At the r²SCAN level, HfN2Y (space group R-3m) shows a volume of 13 Å³ per atom.
At the r²SCAN level, Ge2Zr3 (space group P4/mbm) shows a magnetic moment of 0.0 μB per atom.
According to HSE06, PS4Sm (space group I4_1/acd) (remark: 4f levels left out) has a calculated least direct gap of 3.28 eV.
As measured, HfO2 (phase not stated) has a linear thermal expansion coefficient of 6.5 10⁻⁶/K (298 to 573 K, typical insulator ceramic). At the r²SCAN level, orthorhombic-I hafnium dioxide shows a mean linear thermal expansion at 300 K in the full quasi-harmonic approximation by r2SCAN of 5.9 10⁻⁶/K and a share of the positive part of the expansion at 300 K that modes with a negative Grüneisen parameter cancel, by r2SCAN of 0.00 %.
At the r2SCAN+U level, CuLiO2 (space group P2_1/c) shows a volume of 9 Å³ per atom.
According to r²SCAN, Cu5Pt2 (space group C2/m) has a density of 13.26 g/cm³, an energy above competing phases of 35 meV/atom, a cohesive energy of 4.53 eV/atom and a states at Fermi level of 0.31 per eV per atom.
According to r²SCAN, a (110)-oriented GaInPd surface (space group F-43m) has a surface energy of 0.9 J/m².
According to HSE06, BaSn12Te13 (space group R-3) has a calculated band gap of 0.5 eV.
In the lab, BaSnO3 (perovskite, Pm-3m) shows a band gap of 3.1 eV. According to HSE06, BaSnO3 (space group P63/mmc) has a calculated band gap of 3.6 eV.
According to HSE06+D3, AsCuF14In2 (space group P-1) has a calculated band gap of 2.9 eV.
At the r²SCAN level, hardystonite (Ca2O7Si2Zn) shows a bulk modulus of 100 GPa.
As measured, ZnSnP2 (chalcopyrite, I-42d) has a density of 4.527 g/cm³ (X-ray). At the r2SCAN+rVV10 level, zinc tin phosphide (ZnSnP2) (space group P31m) shows a density of 4.56 g/cm³, an energy above competing phases of 28 meV/atom and a cohesive energy of 3.30 eV/atom.
At the HSE06 level, AgCuGa2O4 (space group P-6m2) shows a calculated least direct gap of 3.08 eV, a calculated band gap with spin-orbit coupling of 1.69 eV, a density of 6.76 g/cm³ and an energy above competing phases of 43 meV/atom.
According to r²SCAN, W2Se3S (space group Cmce) has a formation energy of -0.7 eV per atom.
According to r2SCANh, O32PdSn7Sr16 (space group P2/m) has a volume of 15 Å³ per atom.
At the PBE0 level, Tl11CuPa4F32 (space group C2) shows a formation energy of -3.0 eV per atom.